Calculated properties

| compound | space group | system | functional | remark | result | expt. |
|---|---|---|---|---|---|---|
| Ti₁₀Zn₈InGa | I4/mmm | - | PET-MAD-S 1.6 (machine-learned potential) | - | Voigt–Reuss–Hill shear modulus 46.51 GPa; E_Hill 121.4 GPa; second-order elastic constant C11 156.9 GPa; second-order elastic constant C12 49.50 GPa; second-order elastic constant C13 97.00 GPa; second-order elastic constant C33 145.3 GPa | - |
| indium oxide | C2/m | ε_biax = +3% in the (001) plane | DFT-PBEsol | - | electron effective mass 0.13 m_0 | unstrained In2O3 (cubic, Ia-3): electron mass = 0.3 m_e |
| Mg2GeO4 | Fd-3m | at 2.5 GPa | WC | doubtful | hole effective mass (harmonic mean over directions) 0.880 m_0 | - |
| post-perovskite magnesium metasilicate | - | - | HSE06+BSE | - | binding energy of the lowest zero-momentum exciton 0.508 eV; excitation energy of the lowest-lying bright excitonic state 6.589 eV; n(589 nm) with excitonic effects 1.813 | MgSiO3 (clinoenstatite, P21/c): refractive index = 1.66 (at 589 nm) |
| Mg3Cu3Sb4 | P-43m | - | DFT-PBEsol | - | mean density of states in a window of roughly ±0.2 eV centred on EF 0.379 states/eV per atom | - |
| Sr₂HfNiO₆ | P4/mmm | - | DFT-PBEsol | - | maximum local spin moment 0.000 Bohr magnetons | - |
| In₄Al₃NSb₆ | R3m | - | DFT (r2SCAN) | - | V/N 29.8 Å³ per atom | - |
| Fe₅Si | P-62m | ε_biax = -0.5% in the (0001) plane | PBEsol+DMFT | - | largest local d moment surviving at long times in the paramagnet 0.767 Bohr magnetons; largest instantaneous d-electron local moment 1.914 Bohr magnetons; ratio of the quasiparticle effective mass to the band mass 2.023 | - |